Compound, Case, Functional, Remark, Result
a free-standing (110) film of 8 cation layers cut from tetragonal (P42/nmc) ZrO2, "indexed on a 3.6 × 3.6 × 5.2 Å cell, in-plane lattice relaxed, with areas as cut, bare", r2SCAN+rVV10, this method missed its lab check, "change from the bulk in the spacing between cation layers 1 and 2 (counted from the surface, mean of both faces) 3.7 %; change from the bulk in the spacing between cation layers 2 and 3 (counted from the surface, mean of both faces) 1.9 %; change from the bulk in the spacing between cation layers 3 and 4 (counted from the surface, mean of both faces) 1.1 %; change from the bulk in the spacing between cation layers 4 and 5 (counted from the surface, mean of both faces) 0.9 %"
"substrate-free HfO2 film 6 cation layers thick, cut parallel to the (010) plane of the monoclinic P21/c crystal", with 2 H2O taken up on each face per 26 Å² cell, r2SCAN+rVV10, not checked against measurements, "change from the bulk in the spacing between cation layers 1 and 2 (counted from the surface, mean of both faces) 0.2 %; change from the bulk in the spacing between cation layers 2 and 3 (counted from the surface, mean of both faces) 0.1 %; change from the bulk in the spacing between cation layers 3 and 4 (counted from the surface, mean of both faces) 0.0 %"